First-principles data

## ordered Hf0.5Ti0.5Se2 [I-4m2], under 5 GPa pressure
GGA-PBE results
density of states within about 0.2 eV of the Fermi energy: 0.275 states/eV per atom

## ordered CdS0.5Se0.5 [P4/mmm]
revPBE results
remark: doubtful
density of states within about 0.2 eV of the Fermi energy: 0.086 states/eV per atom